calcium nickel silver germanide (CaNiAgGe) (P4/nmm), (1 0 0) surface, film thickness 7.9 Å; DFT-PBEsol; work function 3.15 eV
zirconium ruthenium phosphide (ZrRuP) (P31m); optB88-vdW (remark: doubtful: the average over energy may be far from the value at the Fermi level itself, and can even change the other way); electronic DOS in a window of about ±0.4 eV centered on the Fermi energy 0.522 states/eV per atom
Sc-Ag-Zn compound ScAgZn2 (Fm-3m), (1 1 0) surface, film thickness 13.5 Å; HSE12s (remark: doubtful: it includes the strain energy of another functional's geometry); surface energy γ 1.17 J/m2
indium gallium aluminum antimonide (In4GaAlSb6) (Pmm2), Mg-on-In substitution (MgIn) (site 2 of 4), on 1 of 8 sublattice sites; DFT-PBEsol (remark: doubtful); electronic DOS in a window of about ±0.4 eV centered on the Fermi energy 0.412 states/eV per atom
Ba3CaIr2O9 (P-3m1), neutral O vacancy (next to 1 Ir), 30-atom cell, from the pure elements; DFT-PBEsol (remark: doubtful); energy of formation 3.20 eV
scandium indium aluminum nitride (Sc3InAl4N8) (Cm), Sn-on-Al substitution (SnAl) (site 4 of 4), on 1 of 8 sublattice sites; r²SCAN+D3(BJ); calculated widest DOS gap near the Fermi level E_F 1.730 eV; calculated energy separation between the highest filled and lowest empty states 0.000 eV
IrPdSi2 (P21/m); DFT-PBEsol; θ_D^el 399.1 K
Mn-Ir compound Mn3Ir (Pm-3m), (1 1 1) surface, film thickness 6.2 Å; DFT-r2SCAN (remark: doubtful); work function 4.14 eV
Se6TeZn7 (Imm2), neutral vacancy on the Se sublattice (VSe) (site 2 of 3), relative to the pure elements, supercell of 28 atoms; DFT-r2SCAN (remark: doubtful: it includes the strain energy of another functional's geometry); energy of formation 3.74 eV
Pu-Rh-Ga compound PuRhGa (P31m), neutral He interstitial (He_i), 27-atom supercell; DFT-PBEsol (remark: not the ground state; doubtful: the result may have an error that comes from the set-up or the analysis); highest spin magnetic moment among all atomic sites 4.565 μ_B
yttrium ruthenium iodide (Y6RuI10) (P-1), neutral interstitial I (I_i), 34-atom supercell; GW (G0W0 from r²SCAN); calculated widest DOS gap near the Fermi level E_F 0.952 eV
indium gallium antimonide (InGaSb2) (Pmn21), (1 0 0) surface, film thickness 11.1 Å; DFT-r2SCAN; ionization potential 4.71 eV